Computed values

According to r²SCAN+rVV10//rev-vdW-DF2, Ir(C2H4)2(acac) adsorbed on Ir(211) precovered with 7.7 CO per nm² (1.82 nm² cell, acac: acetylacetonate) (remark: the same calculation in rev-vdW-DF2 missed its lab check on clean surfaces) has an E$_{ad}$ (negative = bound) of -1.51 eV.